First-principles data

- nitrogen substituted on the oxygen site at the 180° domain wall on (010) in ferroelectric Pca2_1 Hf0.5Zr0.5O2, tetragonal mode preserved across the wall, polar layers in registry, layered cation order along c, q = -1, defect at (0.25, 0.25, 0.25) in the nonpolar parent cell, 4-fold coordinated O site, one defect per 53 Å² of wall, wall motion with O remaining in its cation tetrahedron: LDA on r²SCAN+rVV10 geometries (remark: not checked against measurements) Eb of the pristine domain wall (same wall area) 0.080 eV
- lanthanum substituted on the zirconium site at the 180° domain wall on (010) in ferroelectric Pca2_1 ZrO2, defect at (0, 0, 0) of the nonpolar prototype cell, charge state -1, one per 54 Å² of a wall that preserves the tetragonal pattern and polar-layer registry and moves with each O staying in its cation tetrahedron: HSE06 on r²SCAN+rVV10 geometries (remark: not checked against measurements) Eb of the pristine domain wall (same wall area) 0.041 eV